{"formula": "TaZr2C3", "sg": "P4/nmm", "xc": "PBEsol", "density of electronic states g(E) within roughly 0.4 eV on either side of the Fermi level [states/eV per atom]": 0.239}
{"formula": "Pb2AlNbO6", "sg": "Fm-3m", "xc": "PBEsol", "effective mass of electrons [m_0]": 0.56}
{"formula": "Ta₃Ir₅", "sg": "Amm2", "case": "under 12 GPa pressure", "xc": "PET-MAD-S 1.6 (machine-learned potential)", "lowest optical-branch frequency at the BZ center (negative for an imaginary mode) [cm^-1]": 85.44}
{"formula": "Ti₄Ir", "sg": "I4/m", "xc": "r²SCAN", "atomic volume [A^3/atom]": 16.0}
{"formula": "SnPbSi₂Te₆", "sg": "P312", "xc": "LDA", "ΔEf [eV/atom]": -0.13}
{"formula": "K2CdSiTe4", "sg": "I-42m", "xc": "PBEsol", "K0 [GPa]": 20}
{"formula": "RbPbIrH₆", "sg": "P3m1", "xc": "r²SCAN", "atomic volume [A^3/atom]": 14.3}
{"formula": "PuCl₃", "sg": "P6₃/m", "case": "+4.5% equibiaxial strain in (0001)", "xc": "PBEsol", "remark": "doubtful", "computed bandgap energy [eV]": 0.00}
{"formula": "Cd4SbAsI2", "sg": "I-4", "xc": "r2SCAN+SOC", "ΔEf [eV/atom]": -0.41}
{"formula": "Ba₂CoGa", "sg": "R3m", "case": "at the lattice parameters of Ba₂PtGa", "xc": "SevenNet-l3i5 (machine-learned potential)", "lowest optical-branch frequency at the BZ center (negative for an imaginary mode) [cm^-1]": 37.19}
{"formula": "Ba₂SrNa", "sg": "F-43m", "case": "at the lattice parameters of Ba₂SrCa", "xc": "HISS+SOC", "computed bandgap energy [eV]": 0.00}
{"formula": "CaTiZnGa", "sg": "F-43m", "xc": "MACE-MPA-0 (machine-learned potential)", "K0 [GPa]": 56}
{"formula": "SrCaIr2Fe2Si4", "sg": "C222", "xc": "r²SCAN", "atomic volume [A^3/atom]": 16.6}
{"formula": "Au2AgPd3In2", "sg": "C222", "xc": "r²SCAN", "atomic volume [A^3/atom]": 17.1}
{"formula": "Ga₂GeSe", "sg": "I-42d", "xc": "HISS", "atomic volume [A^3/atom]": 23.5}
{"formula": "HfF4", "sg": "Fdd2", "xc": "HSEsol+SOC", "computed bandgap energy [eV]": 8.91}